Simulation summary

compound & space group & case & method & remark & spin density integrated over the atom's Voronoi cell [electrons] \\
\hline
HfO₂ & Pca2₁ & N–Al defect pair (N_O–Al_Hf), charge +3, spin 1/2, on the O site with 3 Hf at a mean 2.10 Å, about C1 symmetry, nucleus: Hf with 7 O at 2.08 to 2.28 Å, 3.01 Å from the atom with the most spin & PBEsol on HSE06 geometries & the electron may be partly the host's own & 0.004 \\
zinc-blende SiC & - & Ag incorporated on the Si sublattice (Ag_Si), 3C polytype, charge 0, spin 3/2, about Td symmetry, nucleus: Si with 4 C at 1.88 to 1.89 Å, 6.18 Å from the atom with the most spin, mean of 12 alike & PBEsol on HSE06 geometries & - & 0.005 \\